Simulation summary

We ran HSE06 ΔSCF on r2SCAN+rVV10 geometries on a Cl atom (in AlCl2; bonded to Al; one of 2 alike) of the adsorbed product of the step N-H* + AlCl3 → N-AlCl2* + HCl on α-cristobalite SiO2(101) with a surface NH2 density of 4.9 nm⁻² (surface coverage 0.61 nm⁻²) (remark: its lab check passed, but had no case like this; one of several forms of this termination; the surface is metastable, as it has a lower form; the product may have lower forms) and found that its EB(Cl 2p3/2) (adsorbate-free surface E_vac = 0, calibrated to one experimental line) is 203.35 eV. When an In atom (bonded to 5 O; 3.21 Å from the defect) at an O vacancy holding two H (charge 0; as two H on metals; the missing O was bonded to 1 In and 2 Ga; nearest metals Ga at 2.0 Å, In at 2.1 Å, Ga at 2.5 Å, In at 3.0 Å and Ga at 3.4 Å) in a-InGaZnO (In:Ga:Zn = 2:3:1) is calculated with LAK on r2SCAN geometries (remark: such values missed their lab check, which had only other elements; a learned potential made the glass), the C_Q (e²qQ/h) of ¹¹⁵In is 143 MHz.